[optB86b-vdW] bilayer of SnSSe (S-Sn-Se from the bottom) on GaSe sliding from AbbA BcA to AbbA CaB stacking, sites lettered from the bottom, anions in capitals, strained to a common lattice (remark: not checked against measurements; sensitive to the choice of valence shells): interlayer binding energy (in AbbA BcA stacking) = 19.66 meV/Å², sliding barrier out of AbbA BcA stacking = 21.95 meV per unit cell, sliding barrier per area (out of AbbA BcA stacking) = 1.791 meV/Å², sliding energy barrier from AbbA CaB stacking = 12.79 meV per unit cell, peak interlayer shear stress (out of AbbA BcA stacking) = 376 MPa
[rev-vdW-DF2] antiparallel CaCl₂ bilayer (CdI₂ structure type) for the AbC AcB-to-AbC BaC sliding transition, sites lettered from the bottom, anions in capitals (remark: not checked against measurements; this method probably binds layers somewhat too strongly): Eb = 9.95 meV/Å^2, E_barrier for interlayer sliding = 15.52 meV per unit cell, lateral sliding barrier divided by the in-plane cell area = 1.079 meV/Å^2
[r2SCAN+rVV10] parallel bilayer of CdI2-type ZnBr2 sliding from AbC AbC to AbC BcA stacking, sites lettered from the bottom, anions in capitals (remark: not checked against measurements): interlayer binding energy for AbC AbC stacking = 12.71 meV/Å^2
[rev-vdW-DF2] ZrSSe (Se-Zr-S from the bottom) on PtSe₂ bilayer sliding from AbC AbC to AbC BcA stacking, sites lettered from the bottom, anions in capitals, strained to a common lattice (remark: not checked against measurements; sensitive to the choice of valence shells): interlayer binding energy for AbC AbC stacking = 21.46 meV/Å^2, sliding barrier starting from the AbC AbC stacking configuration = 41.27 meV per unit cell, sliding barrier normalized by interface area, out of AbC AbC stacking = 3.457 meV/Å^2, barrier for layer sliding away from the AbC BcA registry = 5.80 meV per unit cell, max. interlayer shear stress τ_max leaving AbC AbC stacking order = 699 MPa
[LDA] a parallel bilayer of GaSe-type AlSe on HfSe2 sliding from AbC AbbA to AbC BccB stacking, sites lettered from the bottom, anions in capitals, strained to a common lattice (remark: not checked against measurements; the LDA lacks long-range dispersion): interlayer binding energy (in AbC AbbA stacking) = 11.14 meV/Å²
[rev-vdW-DF2] bilayer of GaSe-type In2SSe (S-In-In-Se from the bottom) sliding from AbbA BccB to AbbA CaaC stacking, sites lettered from the bottom, anions in capitals (remark: not checked against measurements; sensitive to the choice of valence shells): interlayer binding energy (in AbbA BccB stacking) = 15.92 meV/Å², sliding barrier (out of AbbA BccB stacking) = 20.86 meV per unit cell, sliding barrier per area (out of AbbA BccB stacking) = 1.538 meV/Å², sliding barrier (out of AbbA CaaC stacking) = 17.90 meV per unit cell, peak interlayer shear stress (out of AbbA BccB stacking) = 335 MPa
[LDA] HfSSe (S-Hf-Se from the bottom) on SnS₂ bilayer sliding from AbC AbC to AbC BcA stacking, sites lettered from the bottom, anions in capitals, strained to a common lattice (remark: not checked against measurements; the LDA lacks long-range dispersion): interlayer binding energy for AbC AbC stacking = 11.47 meV/Å^2
[LDA] bilayer of GaSe-type GaInS2 (S-Ga-In-S from the bottom) on HfSe2 sliding from AbC AccA to AbC BaaB stacking, sites lettered from the bottom, anions in capitals, strained to a common lattice (remark: not checked against measurements; the LDA lacks long-range dispersion): interlayer binding energy (in AbC AccA stacking) = 10.92 meV/Å²
[rev-vdW-DF2] a 4-layer stack of GaS in AbbA CaaC AbbA BccB stacking, sites lettered from the bottom, anions in capitals (remark: not checked against measurements; this method probably binds layers somewhat too strongly): interlayer adhesion energy per interface = 15.89 meV/Å^2
[optB86b-vdW] MgBr₂ layer stacked antiparallel on GaSe and sliding from the AbbA BaC to the AbbA CbA configuration, sites lettered from the bottom, anions in capitals, strained to a common lattice (remark: not checked against measurements; sensitive to the choice of valence shells): interlayer binding energy (in AbbA CbA stacking) = 17.01 meV/Å², ΔE_slide from AbbA CbA stacking = 13.03 meV per unit cell, sliding barrier per area (out of AbbA CbA stacking) = 1.047 meV/Å², sliding energy barrier from AbbA BaC stacking = 11.13 meV per unit cell, peak interlayer shear stress (out of AbbA CbA stacking) = 237 MPa
[rev-vdW-DF2] 3-layer stack of WSi2N4 in AbBcBbA BcCaCcB AbBcBbA stacking, sites lettered from the bottom, anions in capitals (remark: not checked against measurements; this method probably binds layers somewhat too strongly): interlayer adhesion energy per interface = 23.54 meV/Å^2
[optB86b-vdW] bilayer of HfSSe (S-Hf-Se from the bottom) sliding from AbC AbC to AbC BcA stacking, sites lettered from the bottom, anions in capitals (remark: not checked against measurements; sensitive to the choice of valence shells): interlayer binding energy for AbC AbC stacking = 22.10 meV/Å^2, sliding barrier starting from the AbC AbC stacking configuration = 29.81 meV per unit cell, sliding barrier normalized by interface area, out of AbC AbC stacking = 2.557 meV/Å^2, barrier for layer sliding away from the AbC BcA registry = 3.41 meV per unit cell, max. interlayer shear stress τ_max leaving AbC AbC stacking order = 478 MPa